At the GFN1-xTB (tight binding) level, Sn3Ge12Si (space group P3m1, No. 156) shows a polycrystalline shear modulus in the Voigt-Reuss-Hill approximation of 25.15 GPa, a polycrystalline Young's modulus (Hill) of 66.95 GPa, a stiffness matrix element C11 of 97.68 GPa, a stiffness matrix element C12 of 50.64 GPa, a stiffness matrix element C13 of 44.74 GPa and a stiffness matrix element C33 of 118.9 GPa.

At the DFT-PBEsol level, Sc2TlRbSe4 (space group P-6m2, No. 187) (at the lattice parameters of RbTlSc2S4) shows a polycrystalline shear modulus in the Voigt-Reuss-Hill approximation of 36.58 GPa, a polycrystalline Young's modulus (Hill) of 94.68 GPa, a stiffness matrix element C11 of 107.9 GPa, a stiffness matrix element C12 of 52.54 GPa and a stiffness matrix element C13 of 59.19 GPa.

At the SevenNet-l3i5 (machine-learned potential) level, ZnHg4Se4Te (space group Imm2, No. 44) shows a polycrystalline shear modulus in the Voigt-Reuss-Hill approximation of 13.58 GPa, a polycrystalline Young's modulus (Hill) of 36.84 GPa, a ν (Hill average) of 0.357, an aggregate compressional wave velocity VP of 2.923 km s⁻¹, a polycrystalline transverse sound velocity of 1.380 km s⁻¹ and a Debye temperature from elastic constants of 147.9 K.

According to PET-OMat-S (machine-learned potential), AlTl8 (space group I4/mmm, No. 139) has a polycrystalline shear modulus in the Voigt-Reuss-Hill approximation of 5.29 GPa, a polycrystalline Young's modulus (Hill) of 14.80 GPa, a stiffness matrix element C11 of 28.70 GPa, a stiffness matrix element C12 of 18.26 GPa, a stiffness matrix element C13 of 24.27 GPa and a stiffness matrix element C33 of 32.64 GPa.